Computed values

Task: estimate the RPA@r²SCAN result for LiAlSnPbO<sub>6</sub> (R3).
Answer: E<sub>form</sub> -2.0 eV/atom

Q: What does DFT-HSE06 give for Hf<sub>4</sub>GaGeC<sub>2</sub> (P-6m2)?
A: The E<sub>form</sub> is -0.9 eV/atom.

Task: estimate the DFT-r2SCAN result for YLuNi2In4 (Amm2).
Answer: E<sub>form</sub> -0.5 eV/atom

Q: What does DFT-r2SCAN give for V4AlSn (I422)?
A: The E<sub>form</sub> is 0.2 eV/atom.

Q: What does r²SCAN-L give for Sn<sub>2</sub>Ge<sub>13</sub>Si (P3m1) (remark: doubtful: it includes the strain energy of another functional's geometry)?
A: The E<sub>form</sub> is 0.1 eV/atom.

Task: estimate the DFT-r2SCAN result for Ba<sub>4</sub>AsTe<sub>2</sub>I (I4/mmm).
Answer: E<sub>form</sub> -1.9 eV/atom

Task: estimate the DFT-HSE06 result for W<sub>3</sub>Mo<sub>5</sub> (Imm2).
Answer: E<sub>form</sub> 0.0 eV/atom

Task: estimate the DFT-r2SCAN result for Sb<sub>2</sub>RuFeO<sub>6</sub> (Cm).
Answer: E<sub>form</sub> -1.2 eV/atom

Task: estimate the DFT-PBEsol result for SiPtGe (Pnma).
Answer: E<sub>form</sub> -0.3 eV/atom

Q: What does PET-OMat-S (machine-learned potential) give for TiMnPtTl (F-43m)?
A: The E<sub>form</sub> is -0.1 eV/atom.

Task: estimate the DFT-r2SCAN result for HfIr<sub>6</sub>Sn (Amm2).
Answer: E<sub>form</sub> -0.4 eV/atom

Task: estimate the DFT-HSE06 result for Cu5NiSn2 (R3m) (remark: doubtful: it includes the strain energy of another functional's geometry).
Answer: E<sub>form</sub> -0.1 eV/atom

Q: What does revTPSS give for LaPbO<sub>2</sub>Br (I4mm)?
A: The E<sub>form</sub> is -2.3 eV/atom.

Task: estimate the PET-OMat-S (machine-learned potential) result for Pu<sub>2</sub>Pt<sub>2</sub>Ge (P4/mbm) (remark: not the ground state).
Answer: E<sub>form</sub> -0.8 eV/atom

Q: What does LAK give for SrYFe<sub>2</sub>O<sub>5</sub> (P4/mmm) (remark: doubtful: it includes the strain energy of another functional's geometry)?
A: The E<sub>form</sub> is -2.6 eV/atom.

Task: estimate the PET-OMAD-S (machine-learned potential) result for WV<sub>2</sub>S<sub>6</sub> (C2/m) (remark: doubtful: it includes the strain energy of another functional's geometry).
Answer: E<sub>form</sub> -0.9 eV/atom

Task: estimate the SevenNet-0 (machine-learned potential) result for inverse Heusler Mn<sub>2</sub>CoAl.
Answer: E<sub>form</sub> -0.2 eV/atom

Q: What does DFT-r2SCAN give for Ta<sub>2</sub>Ir<sub>5</sub>Co (Amm2) (remark: doubtful: it includes the strain energy of another functional's geometry)?
A: The E<sub>form</sub> is -0.6 eV/atom.

Q: What does RPA@r²SCAN give for ScCuSO (R3m) (remark: doubtful: it includes the strain energy of another functional's geometry)?
A: The E<sub>form</sub> is -2.0 eV/atom.

Q: What does SOGGA give for HgZnSeTe (P3m1)?
A: The E<sub>form</sub> is -0.3 eV/atom.

Task: estimate the DFT-HSE06 result for Cd<sub>3</sub>Ag<sub>2</sub>Zn<sub>2</sub>P<sub>4</sub> (P-3m1) (remark: doubtful: it includes the strain energy of another functional's geometry).
Answer: E<sub>form</sub> 0.1 eV/atom

Task: estimate the DFT (LDA) result for Tl<sub>2</sub>NbBr<sub>4</sub>I<sub>2</sub> (I4/mmm) (remark: doubtful: it includes the strain energy of another functional's geometry).
Answer: E<sub>form</sub> -1.0 eV/atom

Task: estimate the DFT (LDA) result for Na<sub>2</sub>FeH<sub>4</sub> (I4/mmm).
Answer: E<sub>form</sub> -0.2 eV/atom

Q: What does DFT (LDA) give for Co2Sn3 (P-3m1)?
A: The E<sub>form</sub> is -0.1 eV/atom.